DFT results

Compound; Symmetry; Case; Theory; Remark; Result
monoclinic ZrSnTe4; P2/m; -; HISS; doubtful; density of states within about 0.2 eV of the Fermi level 0.236 states/eV per atom
hexagonal Rh3Cu(11-20) surface; P-6m2; 4.0 Å film; r2SCAN+SOC; -; density of states within about 0.2 eV of the Fermi level 1.343 states/eV per atom
hexagonal NbIr3(10-10) surface; P63/mmc; 9.6 Å film; HSE; -; density of states within about 0.2 eV of the Fermi level 0.589 states/eV per atom
Ni2AuSn4; R-3m; (11-20) surface, 6.3 Å film; r²SCAN; -; density of states within about 0.2 eV of the Fermi level 0.565 states/eV per atom
U2SbN2; I4/mmm; (101) surface, 3.6 Å film; r²SCAN; -; "density of states within about 0.2 eV of the Fermi level 0.431 states/eV per atom; spin polarisation near the Fermi level 75.69 %; largest spin moment on one atom 1.626 μB"
orthorhombic Au8In2Ge(001) surface; Immm; 11.8 Å film; r²SCAN; doubtful; density of states within about 0.2 eV of the Fermi level 0.382 states/eV per atom
Zr3Ti3GeSi2; P-62m; (10-10) surface, 12.2 Å film; HSE; -; density of states within about 0.2 eV of the Fermi level 0.615 states/eV per atom
rhombohedral YAgAl4Ge2; R-3m; -; r²SCAN; -; density of states within about 0.2 eV of the Fermi level 0.181 states/eV per atom
orthorhombic AuAg4Sn(110) surface; Amm2; 7.7 Å film; AM05; doubtful: the cells may differ in a second way, such as a distortion that only some of them made, so their differences needn't come from the stated change; density of states within about 0.2 eV of the Fermi level 0.335 states/eV per atom
cubic Rh2NiGe; Fm-3m; -; r²SCAN; -; "density of states within about 0.2 eV of the Fermi level 1.075 states/eV per atom; mean Fermi velocity 2.058 10⁵ m/s; spin polarisation near the Fermi level -82.48 %; largest spin moment on one atom 0.828 μB"
Ti4In; -; (010) surface slab, about 8 Å thick ({001} on the underlying tetragonal axes), with Tl for the outermost In; GGA-PBEsol; -; "density of states within about 0.2 eV of the Fermi level 1.486 states/eV per atom; spin polarisation near the Fermi level 5.97 %; largest spin moment on one atom 0.492 μB"
Ti5Pt4Pd; P4/mmm; (110) surface, 7.9 Å film; GGA-PBEsol; -; density of states within about 0.2 eV of the Fermi level 1.196 states/eV per atom
tetragonal uranium oxide selenide (UOSe); P4/nmm; (100) surface plane, 3.8 Å film; r²SCAN; doubtful; "density of states within about 0.2 eV of the Fermi level 0.336 states/eV per atom; spin polarisation near the Fermi level 100 %"
tetragonal cerium disilicide (CeSi2); I41/amd; (110) surface plane, 7.1 Å film; BEEF-vdW; doubtful: the average over energy may be far from the value at the Fermi level itself, and can even change the other way; density of states within about 0.2 eV of the Fermi level 2.357 states/eV per atom
trigonal barium cuprate (BaCuO2); P3121; (10-10) surface plane, 16.3 Å film; GGA-PBEsol; -; density of states within about 0.2 eV of the Fermi level 0.586 states/eV per atom
hexagonal TaCo(10-10) surface; P63/mmc; 4.3 Å film; HSE; -; "density of states within about 0.2 eV of the Fermi level 0.322 states/eV per atom; spin polarisation near the Fermi level -42.77 %; largest spin moment on one atom 1.919 μB"
orthorhombic RhCu5Al6(010) surface; Cmmm; 18.9 Å film; r2SCAN+D3(BJ)-ATM+SOC; -; density of states within about 0.2 eV of the Fermi level 0.223 states/eV per atom
tetragonal TiCu8; I4/mmm; -; r2SCAN+D3(BJ)-ATM; -; density of states within about 0.2 eV of the Fermi level 0.665 states/eV per atom
Ta2MoPd; P4/mmm; (110) surface, 6.9 Å film; r2SCAN+SOC; doubtful; density of states within about 0.2 eV of the Fermi level 0.669 states/eV per atom
tetragonal MgPt2Al; P4/mmm; -; HSE; -; "density of states within about 0.2 eV of the Fermi level 0.226 states/eV per atom; mean Fermi velocity 8.868 10⁵ m/s"
tetragonal HfGeS(100) surface; P4/nmm; 7.2 Å film; r²SCAN; doubtful; density of states within about 0.2 eV of the Fermi level 0.038 states/eV per atom
Sc2TaNbGe2; -; (001) surface slab, about 15 Å thick; optB86b-vdW; -; density of states within about 0.2 eV of the Fermi level 0.876 states/eV per atom
L12 Fe3Ga(311) surface; Pm-3m; 5.4 Å film; r²SCAN; -; "density of states within about 0.2 eV of the Fermi level 0.612 states/eV per atom; spin polarisation near the Fermi level -47.89 %; largest spin moment on one atom 3.018 μB"
tetragonal CdSnBi2(110) surface; I-42d; 7.1 Å film; r2SCAN+SOC; -; density of states within about 0.2 eV of the Fermi level 0.213 states/eV per atom
orthorhombic W2MoCo3(110) surface; Pmm2; 4.3 Å film; r²SCAN; -; density of states within about 0.2 eV of the Fermi level 1.006 states/eV per atom
Gd2B3C2; Cmmm; (100) surface, 8.5 Å film; r²SCAN; -; "density of states within about 0.2 eV of the Fermi level 0.301 states/eV per atom; spin polarisation near the Fermi level 7.89 %; largest spin moment on one atom 7.130 μB"
Mg2NiAg; P4/mmm; (110) surface, 6.5 Å film; mBEEF; doubtful; density of states within about 0.2 eV of the Fermi level 0.462 states/eV per atom
SrZrPt2; P4/mmm; (110) surface, 9.6 Å film; GGA-PBEsol; -; density of states within about 0.2 eV of the Fermi level 0.612 states/eV per atom
Y2CuAs2; -; (11-20) film, about 8 Å thick (on the ordered crystal's own axes), with Ag for the outermost Cu; r²SCAN; -; density of states within about 0.2 eV of the Fermi level 0.360 states/eV per atom
tetragonal YbCuAs2(100) surface; P4/nmm; 9.7 Å film; r²SCAN; doubtful; density of states within about 0.2 eV of the Fermi level 1.386 states/eV per atom
Sn2HgBi2; P-1; -; r2SCAN-L; -; density of states within about 0.2 eV of the Fermi level 0.472 states/eV per atom
orthorhombic TiMo3(010) surface; Cmmm; 11.2 Å film; BEEF-vdW; -; density of states within about 0.2 eV of the Fermi level 1.070 states/eV per atom